Computed values

Calculations on rhombohedral Ba12PtAu6 (R-3) with r²SCAN yield an average Ba Bader charge of 1.05 e, an average Pt Bader charge of -1.92 e and an average Au Bader charge of -1.78 e.

With r2SCAN+rVV10, we obtain for ZnGa2Te3Se (P1) an average Zn Bader charge of 0.63 e, an average Ga Bader charge of 0.78 e, an average Te Bader charge of -0.48 e and an average Se Bader charge of -0.75 e.

Calculations on monoclinic LiTl3Se2 (C2/m) with r2SCAN+rVV10 yield an average Li Bader charge of 0.88 e, an average Tl Bader charge of 0.43 e and an average Se Bader charge of -1.09 e.

With r²SCAN, we obtain for cubic Hf2Rh6B (Fm-3m) an average Hf Bader charge of 1.84 e, an average Rh Bader charge of -0.64 e and an average B Bader charge of 0.19 e.

Calculations on rhombohedral Sr6Bi2Ga12O27 (R3) with r²SCAN yield an average Sr Bader charge of 1.67 e, an average Bi Bader charge of 1.83 e, an average Ga Bader charge of 1.91 e and an average O Bader charge of -1.35 e.

Calculations on Ca3Mg (Pm-3m) with r²SCAN yield an average Ca Bader charge of 1.02 e and an average Mg Bader charge of -2.14 e.

Calculations on tetragonal Ba5Pb3 (I4/mcm) with r²SCAN yield an average Ba Bader charge of 1.12 e and an average Pb Bader charge of -1.86 e.

With r²SCAN, we obtain for triclinic In12Ga6Bi (P-1) an average In Bader charge of 0.12 e, an average Ga Bader charge of -0.18 e and an average Bi Bader charge of -0.36 e.

With r²SCAN, we obtain for λ-MoFe2 an average Mo Bader charge of 0.32 e and an average Fe Bader charge of -0.16 e.

With r²SCAN, we obtain for orthorhombic NbVB3 (Cmcm) an average Nb Bader charge of 1.44 e, an average V Bader charge of 1.11 e and an average B Bader charge of -0.85 e.

With r²SCAN, we obtain for triclinic HgAsP (P1) an average Hg Bader charge of 0.10 e, an average As Bader charge of 0.07 e and an average P Bader charge of -0.17 e.

Calculations on ScS (P63/mmc) with r²SCAN yield an average Sc Bader charge of 1.58 e and an average S Bader charge of -1.58 e.